Computed values

BLYP gives tetragonal Al2RhRu(1 1 0) in P4/mmm, no. 123 (10.5 Å film) (remark: doubtful) a density of electronic states g(E) within roughly 0.2 eV on either side of the Fermi level of 0.577 states/eV per atom.

DFT-PBE predicts that K2PtCl6-type WRb2Cl6(1 1 1) (17.0 Å film) has a density of electronic states g(E) within roughly 0.2 eV on either side of the Fermi level of 1.223 states/eV per atom.

DFT (r2SCAN) gives the (0001) surface of ZnAg3 in P63/mmc (11.6 Å film) (remark: doubtful) a density of electronic states g(E) within roughly 0.2 eV on either side of the Fermi level of 0.326 states/eV per atom.

r2SCAN+rVV10 predicts that monoclinic Cu3Ni2 in C2/m, no. 12 (remark: doubtful) has a density of electronic states g(E) within roughly 0.2 eV on either side of the Fermi level of 0.701 states/eV per atom.

DFT-PBEsol gives tetragonal SnNi2LaSi(1 0 0) in I4mm, no. 107 (8.5 Å film) a density of electronic states g(E) within roughly 0.2 eV on either side of the Fermi level of 0.662 states/eV per atom.

r2SCAN+rVV10 predicts that tetragonal Co2BaAs2(1 0 1) in I4/mmm, no. 139 (3.7 Å film) has a density of electronic states g(E) within roughly 0.2 eV on either side of the Fermi level of 0.601 states/eV per atom and a spin polarisation near the Fermi level of -19.11 %.

DFT (r2SCAN) predicts that the (100) surface of Ru5Rh in C2/m (6.5 Å film) has a density of electronic states g(E) within roughly 0.2 eV on either side of the Fermi level of 0.954 states/eV per atom.

DFT-PBE predicts that orthorhombic Sn2GaY2As(0 1 0) in Amm2, no. 38 (8.8 Å film) has a density of electronic states g(E) within roughly 0.2 eV on either side of the Fermi level of 0.455 states/eV per atom.

DFT (r2SCAN) predicts that orthorhombic NiCoGeSi(0 1 0) in Pmc2_1, no. 26 (5.9 Å film) has a density of electronic states g(E) within roughly 0.2 eV on either side of the Fermi level of 0.488 states/eV per atom.

DFT-PBEsol predicts that a (111) film of TiH2 (about 8 Å thick) has a density of electronic states g(E) within roughly 0.2 eV on either side of the Fermi level of 0.761 states/eV per atom.

DFT-PBEsol gives monoclinic ordered Ta0.6Nb0.4(0 0 1) in C2/m, no. 12 (5.1 Å film) a density of electronic states g(E) within roughly 0.2 eV on either side of the Fermi level of 1.074 states/eV per atom.

rVV10 predicts that a sheet of monoclinic ordered FeS0.5Se0.5 in P2_1/m, no. 11 (3 layers) (remark: doubtful) has a density of electronic states g(E) within roughly 0.2 eV on either side of the Fermi level of 0.616 states/eV per atom.

BLYP predicts that B20 MnSi(0 0 1) in P2_13, no. 198 (6.7 Å film) has a density of electronic states g(E) within roughly 0.2 eV on either side of the Fermi level of 0.580 states/eV per atom, a spin polarisation near the Fermi level of -41.35 % and a largest local spin magnetic moment μ_spin of 2.836 μ_B.

DFT-PBEsol predicts that CuAuSn in I4/mmm has a density of electronic states g(E) within roughly 0.2 eV on either side of the Fermi level of 0.298 states/eV per atom.

DFT (r2SCAN) gives monoclinic ordered ZrSi0.5Ge0.5 in P2_1/m, no. 11 a density of electronic states g(E) within roughly 0.2 eV on either side of the Fermi level of 0.238 states/eV per atom.

DFT-PBEsol predicts that the (001) surface of AuIn2Sb2 in P2/c (8.6 Å film) has a density of electronic states g(E) within roughly 0.2 eV on either side of the Fermi level of 0.382 states/eV per atom.